Computed values

clean Si(001)-2×1 with rebonded SB steps, reaction SiH3Cl(g) → SiH2Cl* + H* (dissociative adsorption) at two neighbouring rebonded atoms at a step's foot (bare Si and bare Si), 4.73 nm² cell
functional: r2SCAN+rVV10
remark: the steps were kept buckled, though a level form with spins is lower in some methods
Si-Si distance at the transition state (a bond that the reaction forms): 3.13 Å
H-Si distance at the transition state (a bond that the reaction forms): 1.89 Å
Si-H distance at the transition state (a bond that the reaction breaks): 1.59 Å
lower bound on the transition state's imaginary frequency: 99 cm-1

clean Si(001)-2×1 with a single P atom at the nearest non-bonded equivalent surface site, reaction SiH2Cl2(g) → SiHCl2* + H* (dissociative adsorption) at the two atoms of one dimer (bare Si and bare Si), in-plane supercell area 2.36 nm²
functional: r2SCAN+rVV10
Si-Si distance at the transition state (a bond that the reaction forms): 2.88 Å
H-Si distance at the transition state (a bond that the reaction forms): 1.66 Å
Si-H distance at the transition state (a bond that the reaction breaks): 1.62 Å
lower bound on the transition state's imaginary frequency: 92 cm-1

clean Si(001)-(2×1) with a single subsurface C dopant atom just under the site, reaction SiH4(g) → SiH3* + H* (dissociative adsorption) at the two atoms of one dimer (bare Si and bare Si), in-plane supercell area 2.36 nm²
functional: r2SCAN+rVV10
Si-Si distance at the transition state (a bond that the reaction forms): 3.01 Å
H-Si distance at the transition state (a bond that the reaction forms): 1.64 Å
Si-H distance at the transition state (a bond that the reaction breaks): 1.66 Å
lower bound on the transition state's imaginary frequency: 159 cm-1

otherwise H-terminated Si$_{0.25}$Ge$_{0.75}$(001)-(2×1), coherently strained to Si (−3.0% strain), reaction SiHCl3(g) → SiHCl2* + Cl* (dissociative adsorption) at the two atoms of one dimer (bare Si and bare Si), in-plane supercell area 2.36 nm²
functional: r2SCAN+rVV10
remark: one random arrangement of the alloy
Si-Si distance at the transition state (a bond that the reaction forms): 3.07 Å
Cl-Si distance at the transition state (a bond that the reaction forms): 2.41 Å
Si-Cl distance at the transition state (a bond that the reaction breaks): 2.16 Å
lower bound on the transition state's imaginary frequency: 100 cm-1

otherwise hydrogen-terminated Si(001) 2x1 surface, reaction SiHCl3(g) → SiHCl2* + Cl* (dissociative adsorption; SiHCl2 goes to the Si atom and Cl to the Ga atom) at the two atoms of one dimer (bare Si and bare Ga), in-plane supercell area 2.36 nm²
functional: r2SCAN+rVV10
Si-Si distance at the transition state (a bond that the reaction forms): 2.63 Å
Cl-Ga distance at the transition state (a bond that the reaction forms): 2.46 Å
Si-Cl distance at the transition state (a bond that the reaction breaks): 2.22 Å
lower bound on the transition state's imaginary frequency: 65 cm-1

clean Si(001)-2×1, with one Sn atom in the nearest like top site that isn't bonded to the site, reaction SiH4(g) → SiH3* + H* (dissociative adsorption) at the two atoms of one dimer (bare Si and bare Si), 2.36 nm² cell
functional: r2SCAN+rVV10
Si-Si distance at the transition state (a bond that the reaction forms): 2.78 Å
H-Si distance at the transition state (a bond that the reaction forms): 1.61 Å
Si-H distance at the transition state (a bond that the reaction breaks): 1.71 Å
lower bound on the transition state's imaginary frequency: 174 cm-1

otherwise hydrogen-terminated Si(001) 2x1 surface, reaction Si2H6(g) → SiH3* + SiH3* (dissociative adsorption; SiH3 goes to the Si atom and SiH3 to the Ge atom) at the two atoms of one dimer (bare Si and bare Ge), in-plane supercell area 2.36 nm²
functional: r2SCAN+rVV10
Si-Si distance at the transition state (a bond that the reaction forms): 3.29 Å
Si-Ge distance at the transition state (a bond that the reaction forms): 2.73 Å
Si-Si distance at the transition state (a bond that the reaction breaks): 2.53 Å
lower bound on the transition state's imaginary frequency: 109 cm-1